Calculated properties

BiSbSe3, two-dimensional crystal
functional: DFT (PBE)
valence band maximum below the vacuum level: 5.53 eV

Mg2SiSe6S, sheet, +1.5% biaxial strain in its plane
functional: r2SCAN meta-GGA
remark: doubtful: the cells may differ in a second way, such as a distortion that only some of them made, so their differences needn't come from the stated change
valence band maximum below the vacuum level: 6.34 eV

PTeBiSe2, two-dimensional crystal
functional: HSE06 hybrid DFT
remark: doubtful
valence band maximum below the vacuum level: 5.08 eV

GeSSe, sheet
functional: DFT (PBE)
remark: doubtful
valence band maximum below the vacuum level: 5.98 eV